N substituting for O near the a-SiO₂/a-InGaZnO₄ interface, 2.5 Å into the amorphous InGaZnO4 from interface 1, at a site bonded to 1 Ga + 1 In + 1 Zn by HISS (remark: one site in one model; a metastable level in HSE06; the glass itself may hold the carrier; includes a wider rearrangement of the stack; not converged with the cell's size; the same calculation in HSE06 missed its lab check) → +2/+1 trap level above the valence band edge of amorphous InGaZnO₄ 3.07 eV